Ga<sub>2</sub>O<sub>3</sub> (gallium oxide) (space group #167), corundum-type structure by PBEsol => cell length a 5.007 angstrom, unit cell dimension c 13.461 angstrom; vs experiment: a = 4.98, c = 13.43 Å (α)
vacancy-compensated Sc-doped rocksalt Zn<sub>0.67</sub>Mg<sub>0.33</sub>O (Sc on 12.5% and vacancies on 6.25% of all cation sites), stress-free, one quasi-random Zn23Mg16Sc6O48 cell by LDA (remark: not checked against measurements) => cell length a 4.221 angstrom
Ga-Lu codoped zincblende AlN with 16.7% and 16.7% of the cations replaced, respectively, stress-free, one quasi-random Al32Ga8Lu8N48 cell by r2SCAN (remark: not checked against measurements) => cell length a 4.513 angstrom
Li-Si codoped zincblende AlN with 4.17% and 8.33% of the cations replaced, respectively, stress-free, one quasi-random Al42Si4Li2N48 cell by r2SCAN (remark: not checked against measurements) => cell length a 4.359 angstrom